Within Stillinger-Weber (force field), Zn5S2Se3 (I-4m2) (+0.5% biaxial strain in the (100) plane) is found to have a strain energy of 0.417 meV/atom and an average in-plane normal stress (+ tensile, − compressive) of 0.618 GPa. Within GGA-PBEsol, tetragonal ordered Sn0.5Ge0.5N (I-42d, #122) (at a pressure of 16 GPa) is found to have a cell volume per atom of 12.5 Å3/atom. Within PBE+U, cubic MgFeNi4O8 (F-43m, #216) is found to have a magnetic moment per atom of 0.00 Bohr magnetons per atom. trigonal TiVMoN3 (P3m1, #156) (at a pressure of 4 GPa) was studied in LDA, where its DOS within ~0.2 eV of E_F equals 0.497 states/eV per atom. CoNiSi4 (P4/mmm) (+1.5% biaxial strain in the (001) plane) was studied in GGA-PBE, where its strain along the (001) plane normal equals -1.617 %. orthorhombic ordered AlP0.375As0.625 (Amm2, #38) was studied in PET-OMat-S (machine-learned potential), where its Θ_D (elastic) equals 426.4 K. Within r²SCAN, orthorhombic NbZrGe2Si8 (Amm2, #38) is found to have a DOS within ~0.4 eV of E_F of 0.307 states/eV per atom. Within r²SCAN, orthorhombic MnFeGaO4 (Imma, #74) is found to have a magnetic moment per atom of 0.00 Bohr magnetons per atom. Experimentally, MnFeGaO4 (spinel, Fd-3m) has a saturation moment per atom of 0.119 μB (quenched).